- B-Ta₂O₅, S incorporated on the O sublattice (S_O), occupying 4e with 2 Ta neighbours at an average 1.91 Å: HSE (remark: a further charge may be stable) upper limit of the stable charge-state range 6 e, lowest thermodynamically stable charge state -1 e
- HfO2 in Pca21, Ca on Hf's site: r2SCAN with HSE06 band edges (remark: a further charge may be stable) upper limit of the stable charge-state range 0.00 e, lowest thermodynamically stable charge state -2 e